Calculated properties

With rev-vdW-DF2, we obtain for the reaction MoH2Cp2* → MoH2(cyclo[CCHCHCHCH])(Cp)* + H* on Mo(110) precovered with 11.4 NH per nm² (supercell area of 1.75 nm²) (remark: this method missed its lab check on clean surfaces' barriers; the layer rearranges into a higher form than its reference, and a lower one may exist; the barrier may be too low, as DFT didn't follow the whole path) an ETS − E(gas-phase reactant) of 0.75 eV. With optB88-vdW//rev-vdW-DF2, we obtain for the reaction Ru(PhEt)(chd)* → Ru(PhEt)* + chd* on Ru(10-15) (PhEt: ethylbenzene, chd: 1,3-cyclohexadiene) (remark: the same calculation in rev-vdW-DF2 missed its lab check) an ETS − E(gas-phase reactant) of -4.84 eV. With r²SCAN+rVV10//rev-vdW-DF2, we obtain for the dissociation of SiH3OC(CF3)(CHC(CF3)(O))* into hfac* and SiH3* on the Rh(111) surface (hfac: hexafluoroacetylacetonate) (remark: the same calculation in rev-vdW-DF2 missed its lab check; it probably has a faster way to split; only an estimate, as no saddle converged; the slab's lower magnetic state isn't used; a reactant or product has no intact minimum) an ETS − E(gas-phase reactant) of -0.56 eV.